First-principles data

Within r²SCAN, the (110) surface of Cs24Pr7LuO24 (Cm) (remark: may be polar) is found to have a surface energy of 0.31 J/m2.